CHCCCH adsorbed on Mo(110)
functional: r2SCAN+rVV10//rev-vdW-DF2
remark: the same calculation in rev-vdW-DF2 missed its lab check on binding energies
harmonic-oscillator adsorption free energy at 10 Pa, 200 °C: -4.98 eV
harmonic-oscillator adsorption free energy at 10 Pa, 300 °C: -4.69 eV
harmonic-oscillator adsorption free energy at 10 Pa, 400 °C: -4.40 eV